ωB97X-D3(BJ) gives gaseous GeH(OMe)3⁻ (doublet, anion of: trimethoxygermane) (remark: the ion is at best metastable) a central atom–ligand distance d(Ge–H) of 1.568 Å, a min. Ge-O distance (centre to ligand) of 1.846 Å, a center-to-ligand d_max(Ge–O) of 1.941 Å, a smallest angle between Ge–H and Ge–O bonds at the same Ge atom of 91 °, a max. bond angle H-Ge-O of 106 ° and a smallest ∠(O–Ge–O) of 94 °.

r2SCAN predicts that an amorphous Al2O3 film with TiN(001) top and bottom electrodes (interface 1) (remark: one small model of the interface) has an area-normalized count of N–Al bonds linking electrode and oxide of 6.0 per nm², an average N-Al bond length at the electrode/oxide interface, from electrode to oxide of 1.94 Å, an area-normalized count of Ti–O bonds linking electrode and oxide of 11.2 per nm² and an average Ti-O bond length at the electrode/oxide interface, from electrode to oxide of 2.24 Å.